hexagonal Y-Mg-Ga compound YMg<sub>2</sub>Ga<sub>6</sub> (space group No. 191); r2SCAN; electronic DOS at the Fermi energy 0.33 per eV per atom
Hf2Ti4TaNb2 (space group P-1); r2SCAN; electronic DOS at the Fermi energy 1.02 per eV per atom
tetragonal Ga2ZnMo (space group I4/mmm, No. 139); r2SCAN; electronic DOS at the Fermi energy 0.087 per eV per atom
rhombohedral Ba-Au-Bi compound BaAu<sub>9</sub>Bi<sub>2</sub> (space group No. 166); r2SCAN; electronic DOS at the Fermi energy 0.34 per eV per atom
TiPtSi (space group P21/m); r2SCAN; electronic DOS at the Fermi energy 0.37 per eV per atom
mohite (dicopper tin trisulfide); r2SCAN; electronic DOS at the Fermi energy 0.006 per eV per atom
Y3Mg2RhIr2In (space group Amm2); r2SCAN; electronic DOS at the Fermi energy 0.65 per eV per atom
Fe10ZnAl5 (space group I422); r2SCAN; electronic DOS at the Fermi energy 0.33 per eV per atom
monoclinic Y<sub>6</sub>As<sub>2</sub>Te<sub>3</sub>Se (space group No. 12); r²SCAN+rVV10; electronic DOS at the Fermi energy 0.35 per eV per atom
Tb2Fe17N3 (space group R-3m); r2SCAN; electronic DOS at the Fermi energy 0.41 per eV per atom
tetragonal yttrium niobium germanide YNb<sub>2</sub>Ge<sub>2</sub> (space group No. 139); r2SCAN; electronic DOS at the Fermi energy 0.31 per eV per atom
trigonal lanthanum yttrium nickel silicide LaYNi<sub>2</sub>Si<sub>2</sub> (space group No. 164); r2SCAN; electronic DOS at the Fermi energy 0.81 per eV per atom
rhombohedral Mg-Zn compound Mg<sub>6</sub>Zn<sub>7</sub> (space group No. 166); r2SCAN; electronic DOS at the Fermi energy 0.29 per eV per atom
orthorhombic gadolinium platinum germanide GdPtGe (space group No. 62); r2SCAN; electronic DOS at the Fermi energy 0.44 per eV per atom
cubic Ti-Cu-Au compound TiCu<sub>4</sub>Au (space group No. 216); r2SCAN; electronic DOS at the Fermi energy 0.78 per eV per atom
Zr4CoNiBi2 (space group Pm); r2SCAN; electronic DOS at the Fermi energy 0.59 per eV per atom